Computed values

Q: What does r2SCAN give for the (001) surface of CaMnFeP2 (I-4m2) (ending in half a plane of Ca over P)?
A: The magnetic moment within the atomic spheres of the uppermost Fe atoms is 2.45 μ_B and the magnetic moment within the atomic spheres of the uppermost Mn atoms is 3.27 μ_B.

Task: estimate the HSE06 result for the Li_{Ga}–Li_{Ga} pair in wurtzite GaN (P63mc) (remark: the host may rearrange around Li_Ga–Li_Ga(-1)).
Answer: magnetic moment (q = -1) 1 μ_B